First-principles data

At the HSE06 level, V_O–N complex near the a-HfO2/a-InGa3Zn2O8 interface (0.7 Å deep in a-InGa3Zn2O8, measured from interface 1) (remark: one site in one model) shows a net spin moment (charge state 0) of 1 μB, a length of the N atom's shortest bond, to Ga (charge state 0) of 1.884 Å, an intrinsic atomic orbital (IAO) charge of the N atom (charge state 0) of -0.87 e and a largest Hirshfeld spin of one atom, on N (charge state 0) of 0.80 μB. According to PBEsol, Al on W's site paired with one W vacancy in Al5W (space group P6322) (remark: the same calculation in r2SCAN missed its lab check on diffusion in compounds; its lowest form is Al vacancy plus 2 × Al on W's site) has a migration barrier counted from the lowest metastable state on its path (along c) of 4.23 eV. At the optB88-vdW//r2SCAN+rVV10 level, the reaction [C2H3O2]* + Ru(acac)2(CO)2 → [C2H3O2]Ru(acac)2(CO)* + CO (Ru(acac)2(CO)2 = bis(acetylacetonato)dicarbonylruthenium) at a full inhibitor layer of acetic acid (bound by AcOH + OH* → C2H3O2* + H2O; 3.4 per nm²) on amorphous SiO2 surface bearing 4.1 OH groups per nm² (supercell area of 1.45 nm²) (remark: not checked against measurements; one patch of a glass that a learned potential made; the slab has a lower form) shows a reaction energy (from the separated reactants to the adsorbed products) of 0.17 eV. At the r2SCAN level, interstitial Si in zinc-blende SiGe (space group F-43m) (an ordered alloy, charge 0) (remark: leaves out electrons in basins with no nucleus) shows a Bader charge of Ge (one atom 4.3 Å from the defect's centre) of -0.34 e, a Bader charge of Ge (one atom 4.7 Å from the defect's centre) of -0.33 e and a Bader charge of Ge (mean over 2 atoms 6.4 Å from the defect's centre) of -0.39 e.